Computed values

At the r2SCAN meta-GGA level, MgZrCo2Ni2 in P-4m2, No. 115 (2 + 2 superlattice) (remark: doubtful) shows a cell volume per atom of 13.4 Å³ per atom.

According to EAM (force field), Mg4NiPdAl2 in P-6m2 (3 + 3 superlattice) has a cell volume per atom of 19.6 Å³ per atom.

According to DFT (PBEsol), Al2Ga2N2PAs in Cm, No. 8 (2 + 2 superlattice) has a cell volume per atom of 15.5 Å³ per atom.

According to r2SCAN meta-GGA, LaPdAl2 in Cmcm, No. 63 has a cell volume per atom of 21.9 Å³ per atom.